Formula & Symmetry & Case & Functional & Remark & Result \\
\hline
TiMnB3 & Cmcm & (131) surface & PET-MAD, on structures that it relaxed and DFT didn't & on (131), O next to Ti, H to B and Ti & activation energy for H₂O* dissociation (ML potential energies and geometries) 0.51 eV; energy of the H₂O dissociation transition state, optimised and evaluated with a machine-learned interatomic potential -0.562 eV \\
BaNb7O9 & P4/mmm & (001) surface & PET-MAD, on structures that it relaxed and DFT didn't & on the BaO side of (001), O next to Ba, H to Ba and O & activation energy for H₂O* dissociation (ML potential energies and geometries) 0.04 eV; energy of the H₂O dissociation transition state, optimised and evaluated with a machine-learned interatomic potential -0.84 eV \\
Ti₃V₃Ge₅ & C2/m & (100) slab & PET-MAD, on structures that it relaxed and DFT didn't & on (100), next to Ti & activation energy for H₂O* dissociation (ML potential energies and geometries) 0.86 eV; energy of the H₂O dissociation transition state, optimised and evaluated with a machine-learned interatomic potential -0.337 eV \\
TmRuSi & Pnma & (101) slab & PET-MAD, on structures that it relaxed and DFT didn't & on (101), nearest to Ru and Tm & activation energy for H₂O* dissociation (ML potential energies and geometries) 0.04 eV; energy of the H₂O dissociation transition state, optimised and evaluated with a machine-learned interatomic potential -0.94 eV; E_ads(dissociated H₂O, adjacent fragments, MLIP//MLIP) -2.57 eV \\
rock salt scandium mononitride & Fm3̄m & (100) slab & PET-MAD, on structures that it relaxed and DFT didn't & on (100), O next to Sc, H to N and Sc & activation energy for H₂O* dissociation (ML potential energies and geometries) 0.07 eV; energy of the H₂O dissociation transition state, optimised and evaluated with a machine-learned interatomic potential -0.69 eV \\
gadolinium nickelate & Pnma & (121) slab & PET-MAD, on structures that it relaxed and DFT didn't & on (121), O next to Ni, H to Ni and O & activation energy for H₂O* dissociation (ML potential energies and geometries) 0.22 eV; energy of the H₂O dissociation transition state, optimised and evaluated with a machine-learned interatomic potential -0.89 eV \\
TaPd₂Cu & Pmmn & (001) slab & PET-MAD, on structures that it relaxed and DFT didn't & on (001), O next to Ta, H to Pd and Ta & activation energy for H₂O* dissociation (ML potential energies and geometries) 0.66 eV; energy of the H₂O dissociation transition state, optimised and evaluated with a machine-learned interatomic potential -0.01 eV; E_ads(dissociated H₂O, adjacent fragments, MLIP//MLIP) -0.91 eV \\
GdIr2B2 & Fddd & (111) surface & PET-MAD, on structures that it relaxed and DFT didn't & on (111), O next to Gd, H to Gd and Ir & activation energy for H₂O* dissociation (ML potential energies and geometries) 0.08 eV; energy of the H₂O dissociation transition state, optimised and evaluated with a machine-learned interatomic potential -1.17 eV \\
HfCo₃Si₂ & C2/m & (113̄) slab & PET-MAD, on structures that it relaxed and DFT didn't & on (11−3), O next to Hf, H to Co and Hf & activation energy for H₂O* dissociation (ML potential energies and geometries) 0.42 eV; energy of the H₂O dissociation transition state, optimised and evaluated with a machine-learned interatomic potential -0.676 eV \\
rock salt zirconium mononitride & Fm3̄m & (100) slab & PET-MAD, on structures that it relaxed and DFT didn't & on (100), O next to Zr, H to N and Zr & activation energy for H₂O* dissociation (ML potential energies and geometries) 0.38 eV; energy of the H₂O dissociation transition state, optimised and evaluated with a machine-learned interatomic potential -0.28 eV \\
MoAlSi & P3₂12 & (112̄1) slab & PET-MAD, on structures that it relaxed and DFT didn't & on (11−21), O nearest to Al, H to Si & activation energy for H₂O* dissociation (ML potential energies and geometries) 0.51 eV; energy of the H₂O dissociation transition state, optimised and evaluated with a machine-learned interatomic potential -0.50 eV \\